Simulation summary

| Compound | Case | Method | Remark | ΔE‡ from the separately adsorbed reactants [eV] |
|---|---|---|---|---|
| reaction Ru(chd)(CO)3* + O* → Ru(chd)(CO)2* + CO2* on Ru(10-15) | chd: 1,3-cyclohexadiene | RPBE//rev-vdW-DF2 | the barrier may be far too high, as the path may not begin at the reactant's lowest pose; only an estimate, as no saddle converged | 1.56 |